Within PBEsol, SrCoNO2 (P4/mmm, #123) (uniaxially strained by +1.6% along [110]) is found to have a strain averaged over the two transverse directions of -0.303 %. In7P5As2 (R3m) (-2.4% uniaxial strain along [0001]) was studied in PBEsol, where its strain averaged over the two transverse directions equals 0.596 %. 21R-silicon carbide (uniaxially strained by +1.5% along [1-100]) was studied in PBEsol, where its strain averaged over the two transverse directions equals -0.220 %. Within PBE, LiAgF2 (R-3m, #166) (uniaxially strained by -3% along [1-100]) is found to have a strain averaged over the two transverse directions of 0.721 %. Within PBE, Bi2FeAlO6 (R3, #146) (uniaxially strained by +2% along [0001]) is found to have a strain averaged over the two transverse directions of -0.203 %. HfZrCrN3 (P3m1) (-0.75% uniaxial strain along [1-100]) was studied in PBEsol, where its strain averaged over the two transverse directions equals 0.212 %. Within PBE, rhombohedral potassium niobate (uniaxially strained by -1% along [0001]) is found to have a strain averaged over the two transverse directions of 0.172 %. Na2Pd3Ni3Ge4 (P6/mmm, #191) (uniaxially strained by +1% along [0001]) was studied in PBE, where its strain averaged over the two transverse directions equals -0.436 %. Within PBE, Sn3Pb3Si2 (P3m1, #156) (uniaxially strained by +2% along [1-100]) is found to have a strain averaged over the two transverse directions of -0.522 %. ZnSnAsSb (R3m, #160) (uniaxially strained by +1% along [1-100]) was studied in PBEsol, where its strain averaged over the two transverse directions equals -0.261 %. Within PBEsol, BaSrHf2O6 (P4/mmm, #123) (uniaxially strained by +2% along [001]) is found to have a strain averaged over the two transverse directions of -0.352 %. Within PBEsol, Ga2CO (P3m1) (-1.5% uniaxial strain along [11-20]) is found to have a strain averaged over the two transverse directions of 0.488 %. CuGe2SnO5 (P3m1, #156) (uniaxially strained by +0.75% along [1-100]) was studied in rev-vdW-DF2, where its strain averaged over the two transverse directions equals -0.304 %. Within PBE, AlGaZnO4 (R3m, #160) (uniaxially strained by -3% along [11-20]) is found to have a strain averaged over the two transverse directions of 1.203 %. Within PBE, Cs2AgGaCl6 (P-3m1, #164) (uniaxially strained by +0.8% along [0001]) is found to have a strain averaged over the two transverse directions of -0.027 %. Within PBEsol, HfZrO4 (P-4m2) (-1% uniaxial strain along [001]) is found to have a strain averaged over the two transverse directions of 0.113 %. Pr2O3 (P-3m1) (+1% uniaxial strain along [0001]) was studied in PBEsol, where its strain averaged over the two transverse directions equals -0.241 %. Within PBEsol, Ba3In2O6 (I4/mmm) (-1.2% uniaxial strain along [001]) is found to have a strain averaged over the two transverse directions of 0.306 %. Ti3V2N5 (R-3m, #166) (uniaxially strained by +1% along [0001]) was studied in r2SCAN, where its strain averaged over the two transverse directions equals -0.255 %. Within PBEsol, MgLa6Al (P4/mmm, #123) (uniaxially strained by +2% along [001]) is found to have a strain averaged over the two transverse directions of -0.610 %. Within PBEsol, TiAl (P4/nmm) (+1% uniaxial strain along [110]) is found to have a strain averaged over the two transverse directions of -0.372 %. Within r2SCAN, Ta3W3N4 (P4mm) (+1.5% uniaxial strain along [001]) is found to have a strain averaged over the two transverse directions of -0.320 %. Within rev-vdW-DF2, Mo4SSeTe6 (P3m1) (+1.5% uniaxial strain along [11-20]) is found to have a strain averaged over the two transverse directions of -0.338 %. Within PBE, Ta2NbN3 (P-6m2, #187) (uniaxially strained by +0.8% along [1-100]) is found to have a strain averaged over the two transverse directions of -0.170 %. anatase titanium dioxide (I4_1/amd, #141) (uniaxially strained by +1.2% along [001]) was studied in PBEsol, where its strain averaged over the two transverse directions equals -0.352 %. h-scandium nitride (P6_3/mmc, #194) (uniaxially strained by -3% along [0001]) was studied in PBEsol, where its strain averaged over the two transverse directions equals 0.706 %. Within PBEsol, InGaP2 (P3m1, #156) (uniaxially strained by +1% along [0001]) is found to have a strain averaged over the two transverse directions of -0.231 %. Within PBE+D3(BJ), WMoS4 (R3m, #160) (uniaxially strained by +3% along [1-100]) is found to have a strain averaged over the two transverse directions of -0.625 %. Ni3Zn2Al (P4/mmm, #123) (uniaxially strained by +1.2% along [110]) was studied in PBE, where its strain averaged over the two transverse directions equals -0.540 %. Zr2Mo2C3Si (P6_3mc, #186) (uniaxially strained by +1.5% along [1-100]) was studied in r2SCAN, where its strain averaged over the two transverse directions equals -0.422 %. Cd5S4Te (R3m) (+0.75% uniaxial strain along [0001]) was studied in PBEsol, where its strain averaged over the two transverse directions equals -0.232 %. Ca2Cu (Pnma, #62) (uniaxially strained by +2.4% along [100]) was studied in PBEsol (remark: doubtful), where its strain averaged over the two transverse directions equals -0.486 %.